Simulation summary

Within DFT-r2SCAN, CdSnSSe (R3̄m, no. 166) (cell parameters taken from PbSnSSe) (remark: without LO-TO splitting) is found to have a maximum zone-center phonon frequency (no LO-TO splitting) of 201 1/cm.

Within DFT-PBEsol, YAlO₃ (yttrium aluminum oxide) (P2₁/m, no. 11) (remark: without LO-TO splitting) is found to have a maximum zone-center phonon frequency (no LO-TO splitting) of 771 1/cm.

K3MgCuBiO6 (C2) was studied in DFT-r2SCAN (remark: without LO-TO splitting), where its maximum zone-center phonon frequency (no LO-TO splitting) equals 550 1/cm.

Within DFT-PBEsol, L21 NbFe₂Al ((110) plane strained biaxially by +2%) (remark: without LO-TO splitting) is found to have a maximum zone-center phonon frequency (no LO-TO splitting) of 349 1/cm.